First-principles data

At the the study of a defect (r²SCAN, against HSE06's band edges) level, the N interstitial in Bi2 O5 Zr1 in Pnma shows a defect formation energy for a midgap Fermi level, minimized over the allowed atomic chemical potentials of 4.74 eV and an interstitial formation energy at mid-gap (elemental reference) of 3.71 eV. According to the study of a defect (r²SCAN, against HSE06's band edges), the Mg interstitial in Ag3 Cu3 P2 S8 in P1 has a defect formation energy for a midgap Fermi level, minimized over the allowed atomic chemical potentials of 3.21 eV and an interstitial formation energy at mid-gap (elemental reference) of 0.28 eV.